compound; space group; functional; shear modulus [GPa]; Young's modulus [GPa]
Sn3ZrO8; P2, #3; r2SCAN meta-GGA; 82; 214